Calculated properties

When the reaction Ru(tmm)(CO)3 → Ru(tmm)(CO)2* + CO (Ru(tmm)(CO)3 = tricarbonyl(trimethylenemethane)ruthenium) at a full inhibitor layer of butylamine (bound by BuNH2 → C4H11N*; 1.7 per nm²) on NH₂/NH-terminated amorphous Si₃N₄ (4.3 NH₂/nm², 4.3 NH/nm²) (cell footprint 1.16 nm²) is calculated with r²SCAN+rVV10 (remark: an unconfirmed saddle; one patch of a glass that a learned potential made; the reference layer relaxed to a lower form; the slab has a lower form), the Bader charge of the reacting N atom at the transition state is -1.52 e, the Bader charge of the reacting Ru atom at the transition state is 0.89 e and the Bader charge of the reacting C atom at the transition state is 1.10 e.